First-principles data

bare, unpassivated (10-10) GaN, surface Ga atom (bonded to 3 N, and to O of the adsorbate; level with the adsorbate-free surface's top heavy atom; Ga-N 1.91 to 1.98 Å, Ga-adsorbate O 1.87 Å) beside reacted hexafluoroacetylacetone (enol) (split into C5HF6O2 (on Ga and N) and H (on N)), at a coverage of 1.01/nm² by PBEsol ΔSCF on r2SCAN+rVV10 geometries (remark: its lab check passed, but had no case like this; other products may be lower) -> core-level Ga 2p3/2 binding-energy shift (relative to the substrate's own line) 0.71 eV
bare, unpassivated (110) GaAs, surface Ga atom (bonded to 3 As, and to O of the adsorbate; 0.2 Å below the adsorbate-free surface's top heavy atom) beside the adsorbed product of the step H2O → OH* + H* (H2O dissociates at a bond to H), at a coverage of 0.74/nm² by HSE06 ΔSCF on r2SCAN+rVV10 geometries (remark: its lab check passed, but had no case like this; the product may have lower forms) -> core-level Ga 2p3/2 binding-energy shift (relative to the substrate's own line) -0.21 eV
hydroxyl-terminated bixbyite In2O3(111) with 3.4 bridging OH groups per square nanometer, Ga atom (in C4H10Ga; bonded to 2 C, and to 2 O of the surface) of the adsorbed product of the step O-H* + GaEt3 → O-GaEt2* + C2H6, at a coverage of 0.56/nm² by PBEsol ΔSCF on r2SCAN+rVV10 geometries (remark: not checked against measurements; the product may have lower forms) -> core-level Ga 2p3/2 binding-energy shift (relative to Ga bonded to 3 C in gaseous GaEt3) -1.86 eV
OH-covered β-Ga2O3(010) (terminal hydroxyl density 5.8 nm⁻², bridging hydroxyl density 5.8 nm⁻²), surface Ga atom (bonded to 5 O, and to N of the adsorbate; 1.6 Å below the adsorbate-free surface's top heavy atom) beside the adsorbed product of the step O-H* + ZrCp(NMe2)3 → O-Zr(C5H5)(NMe2)2* + HNMe2, at a coverage of 0.73/nm² by PBEsol ΔSCF on r2SCAN+rVV10 geometries (remark: its lab check passed, but had no case like this; the product may have lower forms) -> core-level Ga 2p3/2 binding-energy shift (relative to the substrate's own line) -0.27 eV
hydroxylated wurtzite-phase ZnO(10-10) carrying 3.0 terminal and 3.0 bridging OH with 3.0 co-adsorbed H2O per nm², Ga atom (in C2H6Ga; bonded to 2 C, and to 2 O of the surface) of the adsorbed product of the step O-H* + GaMe3 → O-GaMe2* + CH4, at a coverage of 0.75/nm² by PBEsol ΔSCF on r2SCAN+rVV10 geometries (remark: not checked against measurements; the product may have lower forms) -> core-level Ga 2p3/2 binding-energy shift (relative to Ga bonded to 3 C in gaseous GaMe3) -1.51 eV
hydroxylated anatase TiO2 (001) facet with 4.7 singly coordinated OH groups per nm², Ga atom (in C2H6Ga; bonded to 2 C, and to 2 O of the surface) of the adsorbed product of the step O-H* + GaMe3 → O-GaMe2* + CH4, at a coverage of 0.78/nm² by r2SCAN ΔSCF on r2SCAN+rVV10 geometries (remark: not checked against measurements; the real surface's full reconstruction is left out; the product may have lower forms) -> core-level Ga 2p3/2 binding-energy shift (relative to Ga bonded to 3 C in gaseous GaMe3) -0.91 eV, initial-state part of the Ga 2p3/2 shift (relative to Ga bonded to 3 C in gaseous GaMe3) 0.25 eV, final-state (screening) part of the Ga 2p3/2 shift (relative to Ga bonded to 3 C in gaseous GaMe3) -1.16 eV
adsorbate-free W (110) facet, Ga atom (bonded to 3 C, and to 3 W of the surface) of intact adsorbed GaEt3, at a coverage of 0.88/nm² by RPBE ΔSCF on r2SCAN+rVV10 geometries (remark: not checked against measurements; at best metastable, as a reacted form is lower) -> core-level Ga 2p3/2 binding-energy shift (relative to Ga bonded to 3 C in gaseous GaEt3, after adding the adsorbate-free surface's work function) -1.97 eV
amorphous InGaZnO4 bearing 6.9 OH groups per square nanometer, Ga atom (in C2H7GaNO; bonded to O and N, and to 2 O of the surface) of the adsorbed product of the step O-Ga(NMe2)2* + H2O → O-Ga(NMe2)(OH)* + HNMe2 (earlier: Ga(NMe2)3 monomer binds at O-H and loses NMe2 as HNMe2), at a coverage of 0.86/nm² by r2SCAN ΔSCF on r2SCAN+rVV10 geometries (remark: not checked against measurements; one small patch, and a learned potential made the glass; the surface is metastable, as it has a lower form; the product may have lower forms) -> core-level Ga 2p3/2 binding-energy shift (relative to Ga bonded to 3 N in gaseous Ga(NMe2)3) -0.19 eV, initial-state part of the Ga 2p3/2 shift (relative to Ga bonded to 3 N in gaseous Ga(NMe2)3) 0.21 eV, final-state (screening) part of the Ga 2p3/2 shift (relative to Ga bonded to 3 N in gaseous Ga(NMe2)3) -0.40 eV